[r2SCAN+U] monoclinic Ba2Co2ClF7 (space group P2_1/m, no. 11): mean phonon frequency ⟨ω⟩ for Ba atoms = 96 cm^-1, mean phonon frequency ⟨ω⟩ for Co atoms = 216 cm^-1, mean phonon frequency ⟨ω⟩ for Cl atoms = 161 cm^-1, mean phonon frequency ⟨ω⟩ for F atoms = 256 cm^-1
[DFT (r2SCAN)] Cr3Si-type Nb3Sb: mean phonon frequency ⟨ω⟩ for Nb atoms = 176 cm^-1, mean phonon frequency ⟨ω⟩ for Sb atoms = 154 cm^-1
[r2SCAN+rVV10] BaSnTe2 (space group P21/c): mean phonon frequency ⟨ω⟩ for Ba atoms = 78 cm^-1, mean phonon frequency ⟨ω⟩ for Sn atoms = 91 cm^-1, mean phonon frequency ⟨ω⟩ for Te atoms = 88 cm^-1
[DFT (r2SCAN)] orthorhombic NaEuAsS4 (space group Ama2, no. 40): average phonon frequency = 186 cm^-1, Debye temp. (from avg. phonon frequency) = 356 K, largest phonon band gap = 46 cm^-1, zero-point energy (ZPE) = 34.5 meV atom⁻¹, specific heat at constant volume at 298 K = 0.424 kJ/(kg K)
[DFT (r2SCAN)] olivine-type Er2ZnS4: mean phonon frequency ⟨ω⟩ for Er atoms = 102 cm^-1, mean phonon frequency ⟨ω⟩ for Zn atoms = 146 cm^-1, mean phonon frequency ⟨ω⟩ for S atoms = 242 cm^-1
[DFT (r2SCAN)] monoclinic Cu2CdSiSeS3 (space group Cm, no. 8): mean phonon frequency ⟨ω⟩ for Cu atoms = 112 cm^-1, mean phonon frequency ⟨ω⟩ for Cd atoms = 96 cm^-1, mean phonon frequency ⟨ω⟩ for Si atoms = 371 cm^-1, mean phonon frequency ⟨ω⟩ for Se atoms = 163 cm^-1, mean phonon frequency ⟨ω⟩ for S atoms = 275 cm^-1
[r2SCAN+rVV10] CaAg2Te2 (space group P-3m1): mean phonon frequency ⟨ω⟩ for Ag atoms = 67 cm^-1, mean phonon frequency ⟨ω⟩ for Ca atoms = 152 cm^-1, mean phonon frequency ⟨ω⟩ for Te atoms = 101 cm^-1
[DFT (r2SCAN)] hexagonal RbGd3F10 (space group P6_3mc, no. 186): mean phonon frequency ⟨ω⟩ for Rb atoms = 74 cm^-1, mean phonon frequency ⟨ω⟩ for Gd atoms = 149 cm^-1, mean phonon frequency ⟨ω⟩ for F atoms = 270 cm^-1
[DFT (r2SCAN)] monoclinic Ba2Mn2As2O (space group C2/m, no. 12): mean phonon frequency ⟨ω⟩ for Ba atoms = 86 cm^-1, mean phonon frequency ⟨ω⟩ for Mn atoms = 182 cm^-1, mean phonon frequency ⟨ω⟩ for As atoms = 147 cm^-1, mean phonon frequency ⟨ω⟩ for O atoms = 295 cm^-1
[DFT (r2SCAN)] WC-type ZrTe: average phonon frequency = 152 cm^-1, Debye temp. (from avg. phonon frequency) = 291 K, largest phonon band gap = 0 cm^-1, zero-point energy (ZPE) = 28.3 meV atom⁻¹, specific heat at constant volume at 298 K = 0.217 kJ/(kg K)
[r2SCAN+rVV10] Cs4PbCl6 (space group R-3c): mean phonon frequency ⟨ω⟩ for Cs atoms = 56 cm^-1, mean phonon frequency ⟨ω⟩ for Pb atoms = 69 cm^-1, mean phonon frequency ⟨ω⟩ for Cl atoms = 119 cm^-1
[DFT (r2SCAN)] monoclinic BaSiO3 (space group C2/c, no. 15): mean phonon frequency ⟨ω⟩ for Ba atoms = 104 cm^-1, mean phonon frequency ⟨ω⟩ for Si atoms = 584 cm^-1, mean phonon frequency ⟨ω⟩ for O atoms = 467 cm^-1
[DFT (r2SCAN)] orthorhombic PtGeSe (space group Pca2_1, no. 29): mean phonon frequency ⟨ω⟩ for Pt atoms = 136 cm^-1, mean phonon frequency ⟨ω⟩ for Ge atoms = 206 cm^-1, mean phonon frequency ⟨ω⟩ for Se atoms = 189 cm^-1
[r2SCAN+U+rVV10] trigonal Ti3SeCl7 (space group P3, no. 143): mean phonon frequency ⟨ω⟩ for Ti atoms = 216 cm^-1, mean phonon frequency ⟨ω⟩ for Se atoms = 155 cm^-1, mean phonon frequency ⟨ω⟩ for Cl atoms = 189 cm^-1
[DFT (r2SCAN)] monoclinic SrLaZnRuO6 (space group Pc, no. 7): mean phonon frequency ⟨ω⟩ for Sr atoms = 139 cm^-1, mean phonon frequency ⟨ω⟩ for La atoms = 120 cm^-1, mean phonon frequency ⟨ω⟩ for Zn atoms = 177 cm^-1, mean phonon frequency ⟨ω⟩ for Ru atoms = 265 cm^-1, mean phonon frequency ⟨ω⟩ for O atoms = 390 cm^-1
[r2SCAN+U] ZrVF6 (space group Fm-3m): mean phonon frequency ⟨ω⟩ for Zr atoms = 253 cm^-1, mean phonon frequency ⟨ω⟩ for V atoms = 273 cm^-1, mean phonon frequency ⟨ω⟩ for F atoms = 277 cm^-1
[DFT (r2SCAN)] orthorhombic NbSn2 (space group Fddd, no. 70): mean phonon frequency ⟨ω⟩ for Nb atoms = 182 cm^-1, mean phonon frequency ⟨ω⟩ for Sn atoms = 104 cm^-1
[r2SCAN+U] cubic Ba2CoReO6 (space group Fm-3m, no. 225): average phonon frequency = 285 cm^-1, Debye temp. (from avg. phonon frequency) = 547 K, largest phonon band gap = 26 cm^-1, zero-point energy (ZPE) = 53.0 meV atom⁻¹, specific heat at constant volume at 298 K = 0.337 kJ/(kg K)
[DFT (r2SCAN)] rhombohedral Sr3WO6 (space group R-3, no. 148): mean phonon frequency ⟨ω⟩ for Sr atoms = 151 cm^-1, mean phonon frequency ⟨ω⟩ for W atoms = 185 cm^-1, mean phonon frequency ⟨ω⟩ for O atoms = 410 cm^-1
[DFT (r2SCAN)] trigonal Tm2O2(CN2) (space group P-3m1, no. 164): mean phonon frequency ⟨ω⟩ for Tm atoms = 146 cm^-1, mean phonon frequency ⟨ω⟩ for C atoms = 861 cm^-1, mean phonon frequency ⟨ω⟩ for O atoms = 470 cm^-1, mean phonon frequency ⟨ω⟩ for N atoms = 564 cm^-1
[DFT (r2SCAN)] cubic Ni3Ga7 (space group Im-3m, no. 229): mean phonon frequency ⟨ω⟩ for Ni atoms = 201 cm^-1, mean phonon frequency ⟨ω⟩ for Ga atoms = 140 cm^-1
[r2SCAN+rVV10] monoclinic CrAsSe4 (space group C2/m, no. 12): mean phonon frequency ⟨ω⟩ for Cr atoms = 207 cm^-1, mean phonon frequency ⟨ω⟩ for As atoms = 146 cm^-1, mean phonon frequency ⟨ω⟩ for Se atoms = 140 cm^-1
[r2SCAN+rVV10] tetragonal CuGa2AsTe2 (space group I-4m2, no. 119): mean phonon frequency ⟨ω⟩ for Cu atoms = 139 cm^-1, mean phonon frequency ⟨ω⟩ for Ga atoms = 166 cm^-1, mean phonon frequency ⟨ω⟩ for As atoms = 178 cm^-1, mean phonon frequency ⟨ω⟩ for Te atoms = 125 cm^-1
[DFT (r2SCAN)] orthorhombic Mg6Sn2Ge (space group Immm, no. 71): mean phonon frequency ⟨ω⟩ for Mg atoms = 203 cm^-1, mean phonon frequency ⟨ω⟩ for Sn atoms = 112 cm^-1, mean phonon frequency ⟨ω⟩ for Ge atoms = 139 cm^-1